Relaxed structures from a DFT study of these cases:
- the reaction Ga(Me2amd)2* + F* + H(Me2amd)(g) → Ga(Me2amd)3* + HF(g) (Me2amd = N,N'-dimethylacetamidinate) at a top Ga atom (originally bonded to 5 F) on amorphous GaF3
- the reaction Ga(Me2amd)3* → Ga vacancy + Ga(Me2amd)3(g) (Me2amd = N,N'-dimethylacetamidinate) at a top Ga atom (originally bonded to 5 F) on amorphous GaF3
- the reaction Ga* + 3 F* → Ga vacancy + GaF3(g) at a top Ga atom (originally bonded to 5 F) on amorphous GaF3
- the reaction Ga* + 3 F* + 3 H(Me2amd)(g) → Ga vacancy + Ga(Me2amd)3(g) + 3 HF(g) (Me2amd = N,N'-dimethylacetamidinate) at a top Ga atom (originally bonded to 5 F) on amorphous GaF3
- the vacancy left by removing a top Ga atom (originally bonded to 5 F) and 3 F on amorphous GaF3
- a top Ga atom (originally bonded to 5 F) carrying 2 Me2amd (the surface has 2 F fewer; Me2amd = N,N'-dimethylacetamidinate) on amorphous GaF3
- a top Ga atom (originally bonded to 5 F) carrying 3 Me2amd (the surface has 3 F fewer; Me2amd = N,N'-dimethylacetamidinate) on amorphous GaF3

They can include metastable forms and reference structures, such as a clean host or a free molecule. Learned potentials proposed many of the starting structures, and made any amorphous part.

A slab (C12F69Ga24H27N6), relaxed in r2SCAN+rVV10 with the first 37 atoms held:
138
Lattice="11.8 0 0 0 11.8 0 0 0 30" pbc="T T F"
F 5.499 10.3 6
F 2.721 4.565 6.251
F 8.123 4.655 6.911
F 0.906 1.278 6.956
F 5.497 5.391 7.026
F 10.036 0.454 7.3
F 3.39 7.111 7.346
F 7.75 7.463 7.412
Ga 3.699 5.171 7.524
F 10.577 3.028 7.555
Ga 5.578 10.918 7.602
F 7.37 11.511 7.599
F 5.22 0.968 7.843
Ga 7.06 5.948 7.872
F 0.721 6.88 7.936
F 3.733 10.646 8.024
Ga 11.488 1.407 8.189
F 8.195 2.291 8.338
F 4.308 3.477 8.263
Ga 9.163 3.945 8.331
F 10.085 5.64 8.307
F 1.759 9.291 8.547
Ga 8.721 0.465 8.625
Ga 2.305 7.481 8.839
F 2.752 1.047 8.898
F 10.232 8.165 8.928
F 5.935 9.578 8.884
F 2.911 5.622 9.138
F 5.808 6.727 9.138
F 9.158 10.447 9.086
Ga 2.246 11.035 9.052
F 0.512 11.544 9.05
Ga 4.396 1.905 9.258
F 7.716 4.903 9.253
Ga 11.276 6.661 9.362
F 0.51 2.511 9.515
F 10.194 1.097 9.606
F 3.775 8.174 9.823
F 0.266 5.055 9.891
F 9.883 3.648 10.035
F 6.024 2.446 10.063
F 1.028 7.472 10.22
Ga 5.648 8.222 10.229
F 4.827 0.282 10.261
F 7.704 0.484 10.264
F 7.629 8.201 10.3
Ga 9.266 9.064 10.268
F 3.565 2.825 10.635
F 2.837 10.698 10.786
Ga 11.564 3.549 10.901
F 10.151 6.646 10.882
F 10.853 9.205 11.19
F 5.35 9.679 11.379
F 1.532 1.247 11.517
Ga 6.833 1.591 11.494
F 5.991 4.666 11.571
F 5.491 7.158 11.745
F 8.181 2.814 11.757
F 1.42 3.808 11.759
F 3.039 5.97 11.792
F 8.679 10.065 11.773
Ga 4.366 11.179 11.916
F 11.088 2.131 12.048
F 6.177 0.064 12.336
Ga 2.722 2.583 12.289
F 10.807 4.522 12.319
F 10.86 11.443 12.374
F 8.425 5.563 12.487
F 2.324 8.443 12.488
F 3.857 1.047 12.582
Ga 4.704 5.587 12.61
F 0.279 6.795 12.68
Ga 10.24 6.216 12.835
F 6.136 2.53 12.936
Ga 0.337 0.891 13.026
F 3.856 3.858 13.033
Ga 7.302 4.157 12.983
F 9.532 7.955 12.977
Ga 10.196 9.777 12.988
F 1.56 11.261 13.126
Ga 2.055 6.697 13.34
F 3.812 10.297 13.458
F 0.082 9.29 13.607
F 1.737 2.104 13.784
H 9.348 0.63 13.851
F 6.043 5.25 13.901
F 3.941 6.68 13.905
Ga 1.948 9.617 13.908
H 7.62 11.068 13.85
H 7.355 9.341 14.026
H 9.721 2.332 14.109
F 1.724 5.225 14.252
F 8.123 3.643 14.45
C 9.795 1.338 14.537
H 11.6 3.703 14.54
C 7.82 10.216 14.491
F 10.281 5.964 14.589
N 9.273 10.082 14.659
N 11.208 0.953 14.782
F 1.955 7.976 14.82
H 9.233 1.321 15.47
H 7.338 10.406 15.451
F 1.753 10.473 15.54
C 0.074 1.879 15.62
C 11.593 3.328 15.562
C 9.717 9.296 15.669
H 10.585 3.517 15.944
H 9.184 7.266 15.851
H 7.806 8.35 16.003
H 0.512 3.906 16.134
N 10.951 9.451 16.096
C 8.852 8.227 16.26
N 0.87 1.267 16.418
H 11.385 7.41 16.389
Ga 0.007 11.23 16.357
H 2.317 2.742 16.801
C 11.542 8.369 16.886
H 0.812 8.538 16.961
H 8.413 0.037 17.176
C 1.798 1.926 17.307
H 8.96 8.185 17.344
H 2.532 1.192 17.639
N 10.397 11.763 17.787
H 11.127 8.327 17.899
C 9.039 0.392 17.998
H 8.946 1.485 18.021
H 1.286 2.322 18.189
N 0.55 10.879 18.262
H 2.438 10.066 18.405
C 11.203 11.342 18.747
H 8.61 11.796 18.923
C 1.623 10.362 19.065
H 1.331 9.476 19.644
H 2.024 11.104 19.769
C 10.879 11.355 20.208
H 10.172 0.344 20.455
H 10.438 10.399 20.504
H 11.783 11.493 20.799
